Calculated properties

| compound | symmetry | functional | remark | E_form [eV atom⁻¹] |
|---|---|---|---|---|
| K2NaI3 | I4/mmm | DFT-LDA | - | -1.90 |
| Al2BPAs2 | P3m1 | MACE-MPA-0 (machine-learned potential) | - | -0.10 |
| Cd2CaO3 | P-3m1 | DFT-LDA | - | -1.95 |
| Pd3V2Nb | P4/mmm | RPA@r²SCAN | - | -0.26 |
| hexagonal delafossite CuScO2 | - | GGA-PBEsol | - | -2.44 |
| Li4GaBr5 | I4/m | PET-OMat-S (machine-learned potential) | - | -1.42 |
| Pb3Se4 | C2/m | HSE | - | -0.33 |
| ScYRb2S4 | P2/m | r²SCAN | - | -2.10 |
| AgBSiO4 | I-4 | r²SCAN | - | -2.22 |
| PtVGe | P21/m | r²SCAN+SOC | doubtful: it includes the strain energy of another functional's geometry | -0.42 |
| PbAgRbF6 | P312 | BEEF-vdW | - | -2.11 |
| La2CaO4 | Fd-3m | DFT-LDA | doubtful: it includes the strain energy of another functional's geometry | -3.44 |
| CuFr5O2S | P4/mmm | r²SCAN+D3(BJ)-ATM | - | -1.10 |
| Al3IrRh2 | P4/mmm | PET-OMAD-S (machine-learned potential) | - | -1.04 |
| AlTaF6 | Fm-3m | MS-PBEl | - | -2.59 |
| Cs2Na2MgZnO4 | C2 | r²SCAN-L | - | -1.68 |